DFT results

* Ti2AuAg in I4/mmm: r2SCAN meta-GGA density of states within about 0.2 eV of the Fermi energy 1.264 states/eV per atom, mean Fermi velocity ⟨vF⟩ 3.846 10⁵ m/s, energy difference ΔE with respect to the Pmma phase 126.0 meV/atom
* orthorhombic Mn1 Ni7 in #65, on the lattice of MnPd7: r2SCAN meta-GGA density of states within about 0.2 eV of the Fermi energy 0.896 states/eV per atom, spin polarisation of the electronic states near the Fermi level -63.15 %, max. atomic spin moment ms 4.068 μB
* tetragonal Au6 Mg1 Ta1 in #123: DFT (PBEsol) density of states within about 0.2 eV of the Fermi energy 0.631 states/eV per atom, Hill shear modulus 25.96 GPa, Hill Young's modulus EH 73.72 GPa, single-crystal elastic constant C11 168.8 GPa, single-crystal elastic constant C12 149.1 GPa, single-crystal elastic constant C13 143.1 GPa
* orthorhombic As2 Ga3 P1 in #71, on the lattice of In3PAs2: rVV10 density of states within about 0.2 eV of the Fermi energy 0.710 states/eV per atom
* trigonal Ta4 V5 in #164, on the lattice of Ta4Nb5: WC density of states within about 0.2 eV of the Fermi energy 1.996 states/eV per atom, max. atomic spin moment ms 0.001 μB
* tetragonal Mo3 Nb5 in #123, -1.6% uniaxial strain along [001]: r2SCAN meta-GGA density of states within about 0.2 eV of the Fermi energy 0.806 states/eV per atom, elastic strain energy 4.232 meV/atom, uniaxial stress (+ tensile, − compressive) -4.678 GPa
* hexagonal Fe1 Re3 in #194: PBEsol+SOC density of states within about 0.2 eV of the Fermi energy 1.010 states/eV per atom, max. abs. orbital moment on a single atom 0.069 μB
* trigonal Ir1 Ni2 Si4 V2 in #156, -1% uniaxial strain along [0001]: DFT (PBEsol) density of states within about 0.2 eV of the Fermi energy 0.547 states/eV per atom, spin polarisation of the electronic states near the Fermi level 34.32 %, max. atomic spin moment ms 0.631 μB, elastic strain energy 0.958 meV/atom, uniaxial stress (+ tensile, − compressive) -2.024 GPa
* rhombohedral Ag1 Ir3 Pt1 in #160, at 2.5 GPa: BLYP density of states within about 0.2 eV of the Fermi energy 1.130 states/eV per atom
* tetragonal Pt6 Y1 Zr1 in #123: HISS density of states within about 0.2 eV of the Fermi energy 0.316 states/eV per atom
* orthorhombic Co1 Nb1 Pt1 Ru1 in #47, +3% biaxial strain in the (001) plane: WC density of states within about 0.2 eV of the Fermi energy 0.909 states/eV per atom, mean Fermi velocity ⟨vF⟩ 3.186 10⁵ m/s
* rhombohedral Ag1 Ba1 Ga1 Pd1 in #160: TPSS density of states within about 0.2 eV of the Fermi energy 0.590 states/eV per atom, mean Fermi velocity ⟨vF⟩ 5.257 10⁵ m/s
* rhombohedral As1 Au1 K1 Li1 in #160, on the lattice of KLiTlAs: DFT-LDA density of states within about 0.2 eV of the Fermi energy 0.157 states/eV per atom, mean Fermi velocity ⟨vF⟩ 5.036 10⁵ m/s
* tetragonal La3 Lu1 Mg4 in #123, +0.75% biaxial strain in the (001) plane: r2SCAN+D4 density of states within about 0.2 eV of the Fermi energy 1.051 states/eV per atom, elastic strain energy 0.549 meV/atom, average in-plane stress (tensile positive) 0.321 GPa
* Co2Pt3Ni2 in I4mm: DFT-LDA density of states within about 0.2 eV of the Fermi energy 1.197 states/eV per atom, spin polarisation of the electronic states near the Fermi level -54.87 %, max. atomic spin moment ms 1.811 μB
* orthorhombic Re1 Te4 W1 in #35: DFT-LDA density of states within about 0.2 eV of the Fermi energy 0.367 states/eV per atom
* monoclinic ordered Ba0.5Sr0.5Ge2 in #10: DFT-LDA density of states within about 0.2 eV of the Fermi energy 0.100 states/eV per atom
* orthorhombic ordered Ge1.5Si0.5C in #44, at 5 GPa: DFT (PBEsol) density of states within about 0.2 eV of the Fermi energy 0.234 states/eV per atom
* orthorhombic Cr1 Fe1 Ir2 in #47: PBEsol+SOC (remark: doubtful) density of states within about 0.2 eV of the Fermi energy 0.983 states/eV per atom, max. atomic spin moment ms 2.731 μB, max. abs. orbital moment on a single atom 0.097 μB
* B19 MoPt: WC density of states within about 0.2 eV of the Fermi energy 0.743 states/eV per atom, mean Fermi velocity ⟨vF⟩ 3.679 10⁵ m/s
* tetragonal Co4 Ta1 W4 in #139, on the lattice of TaW4Mo4: r2SCAN+rVV10 density of states within about 0.2 eV of the Fermi energy 0.809 states/eV per atom, spin polarisation of the electronic states near the Fermi level 3.04 %, max. atomic spin moment ms 1.958 μB
* AgZnBi in C2/m, -1.2% biaxial strain in the (010) plane: r2SCAN meta-GGA density of states within about 0.2 eV of the Fermi energy 0.247 states/eV per atom, elastic strain energy 1.744 meV/atom, average in-plane stress (tensile positive) -0.973 GPa
* tetragonal N2 Ta1 Ti2 V1 in #99, -1.5% biaxial strain in the (100) plane: MS1 density of states within about 0.2 eV of the Fermi energy 0.430 states/eV per atom, elastic strain energy 6.489 meV/atom, average in-plane stress (tensile positive) -6.171 GPa
* NbSe2 in P42/mnm: AM05 density of states within about 0.2 eV of the Fermi energy 0.581 states/eV per atom
* Lu2FeO4 in I4/mmm, on the lattice of La2FeO4: PBEsol+SOC density of states within about 0.2 eV of the Fermi energy 0.313 states/eV per atom, max. atomic spin moment ms 2.763 μB, max. abs. orbital moment on a single atom 0.042 μB
* tetragonal Al2 Co1 Cu1 Ru1 in #99, +1.8% shear strain between [001] and [100]: SCAN+rVV10 density of states within about 0.2 eV of the Fermi energy 0.655 states/eV per atom
* orthorhombic Al2 Co1 Fe2 Ga2 in #69: LAK density of states within about 0.2 eV of the Fermi energy 0.366 states/eV per atom
* anti-rutile Ti2N, +2.4% biaxial strain in the (100) plane: HSE06 hybrid DFT (remark: doubtful: the k-mesh, or the interpolation on it, may be too coarse) density of states within about 0.2 eV of the Fermi energy 0.361 states/eV per atom
* tetragonal Gd1 Pt1 Si1 in #109: DFT (PBEsol) density of states within about 0.2 eV of the Fermi energy 0.638 states/eV per atom, spin polarisation of the electronic states near the Fermi level 0.94 %, max. atomic spin moment ms 6.800 μB
* cubic B1 Hf2 Pt6 in #225, on the lattice of Ti2Pt6B: DFT (PBEsol) density of states within about 0.2 eV of the Fermi energy 1.036 states/eV per atom
* orthorhombic ordered Ta0.75Nb0.25 in #63, +1.12% shear strain between [001] and [100]: r2SCAN meta-GGA density of states within about 0.2 eV of the Fermi energy 1.252 states/eV per atom, elastic strain energy 0.474 meV/atom, shearing stress 0.769 GPa
* InAlS3 in Pm-3m: r2SCAN meta-GGA (remark: doubtful) density of states within about 0.2 eV of the Fermi energy 0.903 states/eV per atom